First-principles data

* monoclinic MnS6Te2 (20-1) in #12, outermost layer 2 S, subsurface S: r²SCAN+rVV10 outer atoms move out from slab middle (S) 0.01 Å
* Co3C in Pnma, (031) surface, ending in C over 2 Co: r2SCAN meta-GGA outer atoms move out from slab middle (C) -0.39 Å